Calculated properties

At the r²SCAN level, InP [F4̄3m, #216] (constant hydrostatic P = 4 GPa, tension ∥ [100], other σij relaxed, σ and ε referenced to the state under P alone) shows a transverse strain (perpendicular to the load and to [010], at 15% tensile strain) of -4.8 %, a transverse strain (perpendicular to the load and to [010], at 17.5% tensile strain) of -5.4 %, a transverse strain (perpendicular to the load and to [010], at 20% tensile strain) of -6.0 %, a transverse strain (perpendicular to the load and to [010], at 22.5% tensile strain) of -6.5 % and a transverse strain (perpendicular to the load and to [010], at 25% tensile strain) of -6.9 %. At the PBEsol on r2SCAN geometries level, an extra Tl atom in amorphous SiO2 (charge +1, Fermi level at mid-gap, mean over cells' lowest sites) (remark: not checked against measurements; a learned potential made the glass) shows a solution energy (against bulk Tl) of 0.13 eV and a solution energy (against a free Tl atom) of -2.26 eV. At the PBE0-D3(BJ) level, gaseous Hf(OMe)4(C2H4) shows a Hf-O distance (centre to ligand) of 1.913 Å, a shortest Hf-C distance (centre to ligand) of 3.585 Å, a longest Hf-C distance (centre to ligand) of 3.591 Å, an intrinsic atomic orbital charge on the central Hf of 1.57 e and a Bader charge on the central Hf of 2.69 e. At the RPBE//rev-vdW-DF2 level, the reaction Ta(NH2)F3* → TaF3* + NH2* on N-terminated ε-TaN(10-11) shows an activation barrier from the adsorbed reactant of 0.79 eV. According to HSE06 on r2SCAN geometries, a Zn atom (bonded to 4 O; 2.97 Å from the defect) at interstitial H (charge +1; as a hydroxyl; nearest metals Zn at 2.4 Å, Zn at 2.6 Å, Zn at 2.6 Å, Zn at 3.0 Å and Ga at 3.0 Å) in amorphous oxide of Ga and Zn in the atomic ratio 1:5 (remark: such values missed their lab check; a learned potential made the glass; the sign means little, as η is near 1) has a quadrupole coupling C_Q of ⁶⁷Zn of 19.6 MHz. At the rev-vdW-DF2 level, the reaction AlH(CH₃)Br(a) → Al(CH₃)Br(a) + H(a) on Al-terminated γ-TiAl(110) shows a Al-H distance in the transition state (breaking bond) of 2.03 Å, a magnitude of the transition state's imaginary frequency (rigid slab) of 261 cm-1, a net Bader charge on the adsorbate in the transition state of -1.14 e and a zero-point correction to the forward barrier of -0.07 eV. According to scalar-relativistic PBE0, the Ni + Ag system (two neutral atoms in free space) (lowest potential curve found, separated-atom asymptote set to zero) (remark: not checked against measurements) has an interaction energy (0.3 Å apart) of 8315.4 eV, an interaction energy (0.35 Å apart) of 5589.5 eV, an interaction energy (0.4 Å apart) of 3879.0 eV, an interaction energy (0.45 Å apart) of 2789.2 eV, an interaction energy (0.5 Å apart) of 2034.1 eV and an interaction energy (0.6 Å apart) of 1061.1 eV. At the transition-state theory on r2SCAN+rVV10 level, the etch step (*N)3Si(NH2) + HF(g) → (*N)2SiF(NH2) + *NH (HF breaking the Si-N back bond) on a-Si₃N₄ with 4.3 NH₂/nm² and 4.3 NH/nm² (surface Si with pre-reaction bonds to N of 1.73, 1.73, 1.79 and 1.79 Å, of which the 1.79 Å one breaks, lateral cell area 1.16 nm²) (remark: this method missed its lab check on barriers; its edge-sharing tetrahedra may be unusually reactive; one patch of a glass that a learned potential made; one site of one small amorphous model; the surface is metastable, as it has a lower form) shows a log10 of the rate of crossing the barrier in s⁻¹ (from the gas at 1 Torr, per free site, 250 °C) of 2.5, a log10 of the rate of crossing the barrier in s⁻¹ (from the gas at 1 Torr, per free site, 600 °C) of 2.3, a log10 of the rate constant of crossing the barrier in s⁻¹ (from the adsorbed state, 25 °C) of 0.6, a log10 of the rate constant of crossing the barrier in s⁻¹ (from the adsorbed state, 250 °C) of 5.3 and a log10 of the rate constant of crossing the barrier in s⁻¹ (from the adsorbed state, 600 °C) of 7.7. At the r²SCAN level, an In atom (bonded to 5 O at 2.06 to 2.16 Å) in amorphous oxide of In and Zn in the atomic ratio 1:1 (non-defective cell, melt-quench realization 2) (remark: such values missed their lab check, which had only other elements; a learned potential made the glass) shows a quadrupole coupling C_Q of ¹¹⁵In of 81 MHz and a field-gradient asymmetry η of 0.69. According to optB88-vdW//rev-vdW-DF2, the reaction cyclo[CCHCHCHCHCH]* → CHCHCHCHCHC* on N/Ti-terminated TiN(100) (remark: the same calculation in rev-vdW-DF2 missed its lab check) has an activation barrier from the adsorbed reactant of 2.22 eV. At the LAK on r2SCAN geometries level, an O atom (neighbours Ga at 1.82 Å (which has 4 O), Ga at 1.83 Å (4 O), In at 2.20 Å (4 O); 3.16 Å from the defect) at an O vacancy (charge +1; the missing O was bonded to 1 In and 2 Ga; nearest metals In at 2.1 Å, Ga at 2.3 Å, Ga at 2.4 Å, In at 3.1 Å and Ga at 3.5 Å) in amorphous oxide of In and Ga in the atomic ratio 1:2 (remark: not checked against measurements; a learned potential made the glass; this form is never the stable one in HSE06) shows an isotropic ¹⁷O hyperfine coupling of -71.1 MHz, a principal ¹⁷O hyperfine value (smallest in size) of -62.1 MHz, a principal ¹⁷O hyperfine value (middle in size) of -62.5 MHz and a principal ¹⁷O hyperfine value (largest in size) of -88.5 MHz. According to r2SCAN on r2SCAN+rVV10 geometries, Sc_Ga–O_N pair at the 180° (213̄0) domain wall in wurtzite GaN (IDB* with kinks 2.5 u.c. apart, migration step = shift of the existing kinks, q = +1, r1 = (0.333, 0.667, 0), r2 = (0.333, 0.667, -0.5) (fractional, nonpolar parent cell), A_wall = 87 Å² per defect) (remark: not checked against measurements; uncorrected for its images' field, which can attract the wall) has a barrier for the wall to step through the defect (easier direction) of 0.708 eV, a barrier for the wall to step through the defect (harder direction) of 0.878 eV, a highest overall climb for the wall to pass the defect (easier direction) of 1.277 eV and a highest overall climb for the wall to pass the defect (harder direction) of 1.525 eV.